Computed values

At the PBEsol on HSE06 geometries level, a Pt_Ga center in zincblende gallium(III) arsenide (F4̄3m, #216) (charge state 0, total spin 3/2, approximate point group Td (-43m)) (remark: the ground state is unsure) shows a net spin magnetization summed over all As sites of 1.64 electrons, a net spin magnetization summed over all Ga sites of 0.56 electrons and a net spin magnetization summed over all Pt sites of 0.81 electrons.

At the PBEsol on rescaled r2SCAN geometries level, a freestanding (112) thin film (t = 0.7 nm) of intermetallic Al₃Hf (I4/mmm, #139) (Al3Ti-type (D0₂₂), 3 atomic layers, at 300 K, current direction [111̄]) (remark: not checked against measurements) shows a ballistic-limit G/W of 4.15 G₀/nm, a Sharvin conductance per unit area of 0.456 ×10¹⁵ S/m², a ballistic conductance per area normalized to the bulk value of 0.941 and a conductivity relative to bulk at the same constant relaxation time of 0.516.